O7 Ta2 Zr1 in C2/c, No. 15
functional: r²SCAN+rVV10
E_form: -3.3 eV atom⁻¹

B2 TiTc
functional: r²SCAN
E_form: -0.5 eV atom⁻¹

Al1 Cr1 Fe1 Sc1 Te6 in P2₁/m, No. 11
functional: r²SCAN+rVV10
E_form: -0.6 eV atom⁻¹

Ga2 Ni2 O5 in P4/mmm, No. 123
functional: r²SCAN+U
E_form: -1.4 eV atom⁻¹

triiron silicide in Pm-3n, No. 223
functional: r²SCAN
E_form: -0.2 eV atom⁻¹
measured: Fe3Si (Fm-3m): formation enthalpy = -93.72 kJ/mol

Cu2IrO5 in Cmmm
functional: r²SCAN
E_form: -0.7 eV atom⁻¹

B2 Mg3 N4 in P2₁/m, No. 11
functional: r²SCAN
E_form: -1.1 eV atom⁻¹

TeO2 in C2/c
functional: r²SCAN+rVV10
E_form: -1.1 eV atom⁻¹
measured: TeO2 (P41212): formation enthalpy = -77.75 kcal/mol (298 K)